First-principles data

1. free-standing ZrO₂ slab (parent phase: tetragonal P42/nmc, orientation: (101), cation layers: 6), planes indexed in a 3.6 Å × 3.6 Å × 5.2 Å cell, no surface passivation, 2 substitutional Sm (Zr site, top cation layer) and 1 vacant O site per 45 Å² cell: r2SCAN+rVV10 (remark: not checked against measurements) Sm incorporation energy from bixbyite Sm₂O₃ with monoclinic ZrO₂ formed -0.784 eV per Sm, vacuum-level step change ΔΔE_vac (doped minus undoped, dopant side minus opposite side) -0.59 eV